Crystal	Symmetry	Case	Method	Remark	Defect formation energy [eV]
Zr3HfSe6Te2	P3m1	neutral selenium self-interstitial (Se_i), 36-atom cell, μ_i = μ_i(pure element)	PET-OMat-S (machine-learned potential)	doubtful: it includes the strain energy of another functional's geometry	1.5
La2Pd4GaAs3	P-4m2	neutral Ga-on-La antisite, 30-atom cell, from the pure elements	PET-MAD-S 1.6 (machine-learned potential)	-	4.5
NiWTi2	P4/mmm	neutral tungsten vacancy defect (VW), 32-atom cell, μ_i = μ_i(pure element)	HSE06 hybrid DFT	doubtful: it includes the strain energy of another functional's geometry	2.1
AlNb4C2As	P-6m2	neutral arsenic vacancy defect (VAs), 32-atom cell, μ_i = μ_i(pure element)	SevenNet-0 (machine-learned potential)	-	1.2